Calculated properties

When SiI3(ads) → SiI2(ads) + I(ads) on Ni-terminated δ-Ni2Si(100) (axes b < a < c) is calculated with rev-vdW-DF2 (remark: this method missed its lab check; no saddle was found on the path), the forward barrier on the proposed reaction coordinate, measured from the adsorbed reactant is 0.00 eV.

We ran r2SCAN+rVV10 on r2SCAN geometries on an extra Al atom in amorphous LaAlO3 (charge +3, Fermi level at mid-gap, mean over cells' lowest sites) (remark: not checked against measurements; a learned potential made the glass) and found that its insertion energy relative to bulk Al is -3.48 eV and its solution energy referenced to the isolated Al atom is -7.22 eV.

We ran one-shot HSE06 on r2SCAN+rVV10 orbitals and geometries on a free-standing (101) slab of tetragonal (P42/nmc) Hf0.5Zr0.5O2 with 5 cation layers (indexed on a 3.6 × 3.6 × 5.2 Å cell, Hf and Zr in alternate planes, with 1 × (3 O replaced by 2 N) on each face per 45 Å² cell) (remark: not checked against measurements) and found that its parent-crystal ΔE vs. bulk monoclinic (P21/c) is 125.9 meV per cation.

When an isolated Cu⁰–Ga⁰ atom pair (lowest electronic state found, spin-unrestricted) is calculated with scalar-relativistic ωB97M-V (remark: unlike r2SCAN's), the Nα − Nβ at R = 0.45 Å is 0.00 and the Nα − Nβ at R = 0.5 Å is 0.00.

When the protolytic cleavage of a ligand from WCl6 by CH3CH(CH3)OH yielding W(CH3CH(CH3)O)Cl5 and HCl in the gas phase is calculated with PW6B95-D3(BJ)//ωB97X-D3(BJ) (remark: the same calculation in ωB97M-V missed its lab check on transition metals' reaction enthalpies), the 298 K reaction enthalpy is -63.2 kJ/mol.

When a (40-43)-oriented surface of Ru (P63/mmc, No. 194) (unreconstructed, terrace ending in a close pair of planes, vicinal to (10-11), second lowest-energy edge termination in PBEsol, whose least coordinated atom is Ru with 6 neighbours) is calculated with LDA on rescaled PBEsol geometries (remark: not checked against measurements), the work function φ is 5.07 eV. In the lab, Ru (hcp, P63/mmc) shows a work function of 4.52 eV (photoelectric).

When an O atom (bonded to 2 In and 1 Ga; to 3 In and 1 Ga without the defect; 2.66 Å from the defect) at an O vacancy holding one H (charge -1; as H on metal; the missing O was bonded to 2 In, 1 Ga and 1 Zn; nearest metals Zn at 1.8 Å, In at 1.8 Å, Zn at 2.5 Å, In at 2.7 Å and In at 3.5 Å) in a-InGaZnO (In:Ga:Zn = 4:1:1) is calculated with LAK on r2SCAN geometries (remark: such values missed their lab check; a learned potential made the glass; it may ionize in a larger cell; metals trap two of the electrons, and in HSE06 such forms are almost never as stable as charge +1), the ¹⁷O C_Q is 3.40 MHz.

When the reaction Si-H* + SiH2I2 → Si-SiH2I* + HI (ligand exchange on a hydrogen-ended surface) on 2×1-reconstructed Si(100) with each dimer atom terminated by one H (1.18 nm² cell) is calculated with transition-state theory on RPBE//r2SCAN+rVV10 (remark: not checked against measurements), the log rate (base 10, s⁻¹ per free site) with the gas at 1 Torr as the initial state, at 100 °C is -29.7, the log rate (base 10, s⁻¹ per free site) with the gas at 1 Torr as the initial state, at 200 °C is -23.2, the log rate (base 10, s⁻¹ per free site) with the gas at 1 Torr as the initial state, at 300 °C is -19.0 and the log rate (base 10, s⁻¹ per free site) with the gas at 1 Torr as the initial state, at 400 °C is -16.0.

When the reaction of SiH2Cl2 with (CH3)2NNH2 to form SiH2ClNHN(CH3)2 and HCl in the gas phase is calculated with r2SCAN-D4//ωB97X-D3(BJ) (remark: the same calculation in ωB97M-V missed its lab check on activation energies; the saddle lies below the separated products), the ΔH‡(298 K) relative to separated reactants on the singlet surface is 21.2 kJ/mol.

When Au3Zn (R2) (r2SCAN structure, axes c < b < a) is calculated with HSE06 + Boltzmann transport with a constant mean free path (remark: not checked against measurements), the three-axis-averaged transverse orbital Δρ/ρ(0) at Bℓ = 100 T nm (ℓ the mean free path) is 5.8 %, the three-axis-averaged transverse orbital Δρ/ρ(0) at Bℓ = 1000 T nm (ℓ the mean free path) is 110 %, the longitudinal Lorentz-force magnetoresistance Δρ/ρ0 (three-axis mean, B × mean free path = 100 T nm) is 2.7 % and the longitudinal Lorentz-force magnetoresistance Δρ/ρ0 (three-axis mean, B × mean free path = 1000 T nm) is 40 %.

We ran LAK on r2SCAN geometries on an O atom (bonded to 2 In and 1 Ga; 3.64 Å from the defect) at interstitial H (charge +1; as a hydroxyl; nearest metals Ga at 2.4 Å, In at 2.5 Å, Ga at 2.5 Å, In at 2.6 Å and In at 3.3 Å) in amorphous In-Ga mixed oxide with a molar In-to-Ga ratio of 3:1 (remark: such values missed their lab check; a learned potential made the glass) and found that its ¹⁷O C_Q is 5.90 MHz.

We ran r2SCAN+rVV10 on one CO2 molecule in phosphosilicate glass (PSG) with P:Si = 1:8 (Si32P4O74 model) (at one cell's bottleneck, in a ring of 7 Si, 1 P and 8 O atoms, centred 2.04 Å from the nearest atom of the undisturbed glass, closest contact C to O 2.48 Å, at the transition state) (remark: the glass is a bond-switching model) and found that its rigid-host harmonic frequency ω of guest mode 7 (in descending order of frequency) is 150 cm^-1 and its rigid-host harmonic frequency ω of guest mode 8 (in descending order of frequency) is 120 cm^-1.